Within DFT-PBEsol, a neutral missing gallium atom (v$_{\mathrm{Ga}}$) (site 3 of 3) in Ga$_{3}$Al$_{3}$P$_{5}$As (No. 156) (36-atom supercell) (remark: doubtful) is found to have a net μ$_{spin}$ per cell of 0.011 Bohr magnetons and a largest local spin magnetic moment μ$_{spin}$ of 0.001 Bohr magnetons.

Within PET-OMAD-S (machine-learned potential), Au$_{2}$CdHfSn$_{2}$(11$\bar{2}$0) (No. 160) (slab thickness = 6.9 Å) is found to have a surface energy γ of 1.1 J/m2.

In$_{5}$Al$_{2}$P$_{6}$As (No. 44) was studied in PET-OMat-S (machine-learned potential), where its K$_{0}$ equals 62 GPa.

Within DFT (LDA), the (110) face of Pt (platinum) (No. 225) (slab thickness = 8.4 Å) is found to have a mean density of states in a window of roughly ±0.2 eV centred on E$_{F}$ of 2.080 states/eV per atom.

The (10-10) surface of CoNi (R-3m) (5.6 Å film) was studied in AM05, where its work function equals 4.3 eV.

GaAlInH$_{9}$ (No. 156) was studied in DFT-PBE, where its formation enthalpy equals 0.2 eV per atom.

Within DFT (LDA), a sheet of As (Cmce) (5 layers) is found to have a mean density of states in a window of roughly ±0.2 eV centred on E$_{F}$ of 0.078 states/eV per atom.

Within DFT-PBE, InGaAl2O6 (Cm) is found to have a cell parameter a of 11.46 Å, a b-axis lattice constant of 3.158 Å and a cell length c of 6.808 Å.